Q: What does r2SCAN give for a (0 0 1) slab of monoclinic BaSb₂Te₄ (P2₁/c, no. 14)?
A: The surface energy is 0.26 J/m^2.

Task: estimate the r2SCAN result for hexagonal Co₃Pd (P6₃/mmc, no. 194).
Answer: incompressibility 204 GPa

Q: What does r²SCAN+rVV10 give for triclinic Au₂SnO₄ (P1, no. 1)?
A: The ρ_calc is 9.81 g cm⁻³, the energy above the convex hull of competing phases is 92 meV/atom, the atomisation energy per atom is 4.04 eV atom⁻¹ and the Fermi-level density of states is 0.17 per eV per atom.

Q: What does PBEsol+DMFT at 600 K with a fixed double counting give for MnFe3B3 (Pnma) (double counting: fixed, bands: pbesol, kelvin: 600)?
A: The relative DMFT spectral weight of the magnetic ions at the poorer gap edge (taken as 0 for no gap or a gap set by a wide band) is 0.00 %.

In experiments on TeO3 (R-3c), the formation enthalpy is -348 kJ/mol (298 K).
Q: What does r²SCAN+rVV10 give for orthorhombic tellurium(VI) oxide (TeO₃) (Cmcm, no. 63)?
A: The ΔH_f is -0.88 eV atom⁻¹.

Q: What does r²SCAN+rVV10 give for Al2Te2S (P21/c)?
A: The total magnetic moment per atom is 0.00 μ_B/atom.

Q: What does r²SCANh give for monoclinic Lu₂MgTaO₅N (P2₁, no. 4)?
A: The computed band gap is 4.98 eV.

Q: What does r²SCAN+rVV10 give for monoclinic WSbO₅ (P2₁, no. 4)?
A: The ρ_calc is 7.34 g cm⁻³, the energy above the convex hull of competing phases is 19 meV/atom and the atomisation energy per atom is 5.62 eV atom⁻¹.

Q: What does r2SCAN give for orthorhombic TaMn₂Fe₆ (Imm2, no. 44)?
A: The largest local moment is 4.09 Bohr magnetons, the net magnetization is 1.65 T, the absolute spin polarisation at the Fermi level is 43 % and the E(lowest non-FM order) − E(FM) is -13 meV per magnetic atom.

Task: estimate the the relaxation of a second structure type (r²SCAN) result for zinc-blende GeSi.
Answer: DFT energy gap change upon transition to the B1 (rock-salt) phase -0.78 eV and volume change on transformation to the rock-salt structure -17.3 %

Q: What does r²SCAN+rVV10 give for Cr2SiOSe4 (P21)?
A: The ρ_calc is 4.33 g cm⁻³, the energy above the convex hull of competing phases is 152 meV/atom and the atomisation energy per atom is 4.28 eV atom⁻¹.

Task: estimate the r²SCAN+rVV10 result for rhombohedral Ca₃ScAlSb₄ (R3c, no. 161).
Answer: ΔH_f -0.98 eV atom⁻¹

Q: What does r2SCAN give for tetragonal Mn₂Pd₆B (P4/mmm, no. 123)?
A: The atomic volume is 14.4 Å^3/atom.

Q: What does r²SCAN+rVV10 give for a (1 1 0) slab of tetragonal Li₅SbTe (I4₁md, no. 109)?
A: The surface energy is 0.54 J/m^2.

Task: estimate the r2SCAN result for monoclinic PtAu₂ZrO₅ (C2, no. 5).
Answer: ρ_calc 9.48 g cm⁻³, energy above the convex hull of competing phases 148 meV/atom and atomisation energy per atom 4.94 eV atom⁻¹

Q: What does r²SCAN+U give for Sc2GaTiO6 (R-3)?
A: The atomic volume is 12.6 Å^3/atom.

Task: estimate the r2SCAN result for YAl3O6 (C2/c).
Answer: ΔH_f -3.45 eV atom⁻¹

Q: What does r2SCAN give for a (0 0 1) slab of tetragonal BaAgCuTiSe₄ (I4̄, no. 82)?
A: The surface energy is 0.25 J/m^2.

Task: estimate the r²SCAN+rVV10 result for Y4TiSb5 (I4/m).
Answer: ρ_calc 5.98 g cm⁻³, energy above the convex hull of competing phases 84 meV/atom, atomisation energy per atom 4.78 eV atom⁻¹ and Fermi-level density of states 0.26 per eV per atom

Q: What does r2SCAN give for tetragonal Co₂Be₉Si (P4̄m2, no. 115)?
A: The atomic volume is 8.1 Å^3/atom.

Q: What does r²SCAN+U give for Ni7Fe22O40 (P2)?
A: The largest local moment is 3.98 Bohr magnetons, the net magnetization is 0.38 T and the E(lowest non-FM order) − E(FM) is -214 meV per magnetic atom.

Task: estimate the r2SCAN result for a (1 1 1) slab of cubic LiMn₂Ga (Fm3̄m, no. 225).
Answer: surface energy 1.29 J/m^2

Q: What does r2SCAN give for tetragonal Co₄Rh (I4/m, no. 87)?
A: The atomic volume is 11.7 Å^3/atom.

Q: What does r²SCAN+rVV10 give for cubic RhSbSe (P2₁3, no. 198)?
A: The atomic volume is 19.9 Å^3/atom.

Q: What does r2SCAN give for hexagonal BaSrRuNbO₆ (P6₃/mmc, no. 194)?
A: The elastic shear modulus is 78 GPa and the elastic modulus is 202 GPa.

Q: What does r2SCAN give for triclinic ZnGa₂O₂ (P1̄, no. 2)?
A: The ΔH_f is -1.38 eV atom⁻¹.

Q: What does r²SCAN+U give for orthorhombic CdFeInTiO₆ (Pmn2₁, no. 31)?
A: The total magnetic moment per atom is 0.00 μ_B/atom.

Task: estimate the r²SCAN+rVV10 result for monoclinic GeTeS (C2/c, no. 15).
Answer: atomic volume 30.4 Å^3/atom

Q: What does r²SCAN+U give for monoclinic SrFe₂SiO₅ (P2₁/m, no. 11)?
A: The atomic volume is 12.9 Å^3/atom.

Q: What does r²SCAN+rVV10 give for monoclinic Bi₃NbO₅ (Pc, no. 7)?
A: The ρ_calc is 8.68 g cm⁻³, the energy above the convex hull of competing phases is 158 meV/atom, the atomisation energy per atom is 4.85 eV atom⁻¹ and the Fermi-level density of states is 0.11 per eV per atom.

Task: estimate the r²SCAN+rVV10 result for monoclinic KNa₂BiO₄ (P2/c, no. 13).
Answer: atomic volume 14.8 Å^3/atom

Q: What does r2SCAN give for hexagonal triberyllium diphosphide (Be₃P₂) (P6₃mc, no. 186)?
A: The ΔH_f is -0.29 eV atom⁻¹.